cubic Nb<sub>12</sub>Cu<sub>3</sub>Pb (space group Fm-3) by PET-MAD-S 1.6 (machine-learned potential) => average volume per atom 17.4 Å3/atom
tetragonal MgYAu<sub>2</sub> (space group P4/mmm), (110) slab, 4.8-Å-thick slab by HSE12s => workfunction 3.46 eV
Hf4SeS (space group P-6m2), Mo substituting for Hf (3-fold site), 1 in 16 by HSEsol (remark: doubtful: the cell isn't fully relaxed) => near-Fermi-level density of states (DOS, window half-width ≈ 0.4 eV) 0.397 states/eV per atom
tetragonal Ni<sub>2</sub>B (space group I4/mmm) by DFT-PBEsol => near-Fermi-level density of states (DOS, window half-width ≈ 0.4 eV) 0.411 states/eV per atom
tetragonal Hf<sub>2</sub>Au<sub>3</sub> (space group I4/mmm), (110) slab, 7.3-Å-thick slab by DFT (r2SCAN) => mean nearest-neighbour (NN) spacing 2.812 angstrom, height difference between the highest and lowest nuclei in the film 5.156 angstrom, smallest interatomic separation 2.785 angstrom
orthorhombic VW<sub>3</sub>Se<sub>8</sub> (space group Pmm2) by r²SCAN+D3(BJ) => lattice constant a 3.303 angstrom, lattice parameter b 12.90 angstrom, lattice constant c 5.730 angstrom
tetragonal Ca<sub>4</sub>FeO<sub>5</sub> (space group I4/m), (110) slab, 10.4-Å-thick slab by DFT (r2SCAN) (remark: doubtful: the result may have an error that comes from the set-up or the analysis) => largest local spin magnetic moment μ<sub>spin</sub> 3.465 Bohr magnetons
kagome-staircase Ni<sub>3</sub>V<sub>2</sub>O<sub>8</sub>, Au<sub>Ni</sub> (site 2 of 2), sublattice concentration 1/6 by optB88-vdW (remark: doubtful: the moment doesn't fit the electron count, so bands are partly filled on this k-mesh) => total spin magnetic moment of the cell 10.5 Bohr magnetons, largest local spin magnetic moment μ<sub>spin</sub> 1.524 Bohr magnetons
La6CN2 (space group P-1), (110) surface, 9.2 Å film by DFT-PBEsol => workfunction 2.63 eV
BeZnS2, (010) film, about 7 Å thick ({110} on the underlying cubic axes) by DFT (r2SCAN) => EA 3.01 eV
orthorhombic NbMoS<sub>4</sub> (space group Pmmn) by r²SCAN+D3(BJ) => computed VBM–CBM gap 0.00 eV
tetragonal Rh<sub>2</sub>NiAl<sub>3</sub> (space group P4/mmm) by DFT (r2SCAN) => lattice constant a 2.962 angstrom, lattice constant c 8.714 angstrom
baddeleyite-type TaNO, P<sub>N</sub>, P doping level: 6.25% by DD-RSH-CAM => computed largest eigenvalue gap in the neighborhood of the Fermi level 2.432 eV, computed energy separation between the highest filled and lowest empty states 2.432 eV [lab value: undoped TaNO (P21/c): band gap 2.5 eV]
orthorhombic CsMgZn<sub>3</sub>P<sub>3</sub> (space group Pmm2) by DFT (LDA) => computed VBM–CBM gap 0.49 eV
tetragonal NbRu<sub>5</sub>Al<sub>4</sub> (space group P4/mmm), (110) slab, 4.3-Å-thick slab by HSEsol+SOC (remark: doubtful: it includes the strain energy of another functional's geometry) => specific surface energy 2.85 J/m^2
Cs<sub>2</sub>RbScF<sub>6</sub>, thin (110)-oriented layer, ~13 Å thick, indexed on the ordered crystal's axes, outermost F replaced by Br by hybrid DFT (HSE06) => computed E<sub>g</sub> (direct) 3.248 eV
CeTeCl, thin (001)-oriented layer, around 8 angstroms thick, outermost tellurium swapped out for sulfur by TASK => near-Fermi-level density of states (DOS, window half-width ≈ 0.2 eV) 1.821 states/eV per atom, spin polarization around the Fermi energy 100 %, largest local spin magnetic moment μ<sub>spin</sub> 1.043 Bohr magnetons
tetragonal Ni<sub>3</sub>Fe (space group P4/nmm) by DFT-PBEsol => near-Fermi-level density of states (DOS, window half-width ≈ 0.2 eV) 1.259 states/eV per atom, spin polarization around the Fermi energy -62.81 %, largest local spin magnetic moment μ<sub>spin</sub> 2.405 Bohr magnetons [lab value: Ni3Fe (Cu3Au type (L1_2), Pm-3m): ordered moment 2.97 μB (for Fe, 298 K, neutron diffraction and magnetization)]
triclinic NaMoO<sub>2</sub> (space group P-1), Ta<sub>Mo</sub> (site 2 of 2), sublattice concentration 1/8 by WC (remark: doubtful: it includes the strain energy of another functional's geometry) => substitutional energy -0.93 eV
monoclinic BeTlBr<sub>3</sub> (space group C2/m), (001) slab, 16.3-Å-thick slab by hybrid DFT (HSE06) => specific surface energy 0.02 J/m^2
trigonal TaMo<sub>5</sub> (space group P-3m1), (10-10) slab, 15.5-Å-thick slab by HSEsol+SOC => workfunction 4.10 eV
δ-MoN (space group P63mc), La substituting for Mo (site 1 of 2), 1 in 16 by rev-vdW-DF2 => near-Fermi-level density of states (DOS, window half-width ≈ 0.4 eV) 0.436 states/eV per atom
orthorhombic BaAuGe<sub>2</sub> (space group Cmcm) by DFT-PBEsol => average volume per atom 23.9 Å3/atom
MnB4 (space group Pnnm), (010) surface, 10.7 Å film by DFT (r2SCAN) (remark: doubtful) => magnetic moment 0.22 Bohr magnetons per atom